DFT results

Crystal & Symmetry & Theory & Remark & E$_{form}$ [eV atom⁻¹] \\
\hline
Pt$_3$RuNi$_4$ & Pmm2, no. 25 & DFT (PBEsol) & - & 0.01 \\
Ag2CdGeSSe3 & Amm2 & DFT (PBEsol) & - & -0.27 \\
NaInSe$_2$ & I$\bar{4}$2d, no. 122 & HSE06 hybrid DFT & - & -0.96 \\
Na$_3$MoO$_4$ & I$\bar{4}$2m, no. 121 & HSE06 hybrid DFT & doubtful: it includes the strain energy of another functional's geometry & -1.86 \\
BaSrCa2Bi2O & I4mm & SCAN & doubtful: it includes the strain energy of another functional's geometry & -1.74 \\
Zr$_4$C$_2$NO & R$\bar{3}$m, no. 166 & DFT-LDA & doubtful: it includes the strain energy of another functional's geometry & -1.81 \\
GdMnRuSn2 & I-4m2 & PET-OMat-S (machine-learned potential) & - & -0.24 \\
Y$_2$BiS$_2$ & I4/mmm, no. 139 & DFT (PBEsol) & - & -1.36 \\
Sn$_2$Ge$_6$Se$_6$TeS & Imm2, no. 44 & MS2 & doubtful: it includes the strain energy of another functional's geometry & -0.20 \\
Hg$_3$S$_2$Se & R3m, no. 160 & MACE-MPA-0 (machine-learned potential) & - & -0.16 \\
NbCu$_2$Al & Fm$\bar{3}$m, no. 225 & r2SCAN meta-GGA & - & -0.08 \\
SbSeO & I4/mmm, no. 139 & SevenNet-l3i5 (machine-learned potential) & - & -0.71 \\